Calculations on the reaction AlH(CH3)2* → AlH(CH3)* + CH3* on Al-terminated γ-TiAl(110) precovered with 10.2 CH3 per nm² (1.37 nm² cell) with harmonic transition-state theory on rev-vdW-DF2 (remark: this method missed its lab check on clean surfaces' barriers; the layer has a lower arrangement that the search missed; the surface itself rearranges; the layer rearranges into a higher form than its reference, and a lower one may exist; may include a further rebuilding of the surface; may be too fast, as any rise to the separated fragments isn't counted) yield a base-10 logarithm of the reaction probability per incident gas molecule at 300 °C, if not blocked by the layer of -27.9.
With B2GP-PLYP-D3(BJ)//ωB97X-D3(BJ), we obtain for the gas-phase dissociative ionization e⁻ + TeMe(OtBu) → TeMe + OtBu⁺ (rearranged) + 2 e⁻ (remark: not checked against measurements) a reaction threshold energy from thermochemistry at 0 K of 8.05 eV.